Calculated properties

Crystal	Theory	States at Fermi level with spin-orbit coupling [per eV per atom]
L21 CuAuZn2	r2SCAN	0.24